Calculated properties

Task: estimate the HISS result for V_O–N complex near the a-HfO₂/a-In₃GaZn₂O₈ interface (0.5 Å into the amorphous In3GaZn2O8 from interface 2) (remark: one site in one model; includes a wider rearrangement of the stack; the same calculation in HSE06 missed its lab check).
Answer: Fermi level above the amorphous In₃GaZn₂O₈ VBM at which charge states +3 and +2 have equal formation energy 1.47 eV and Fermi level above the amorphous In₃GaZn₂O₈ VBM at which charge states +2 and +1 have equal formation energy 1.70 eV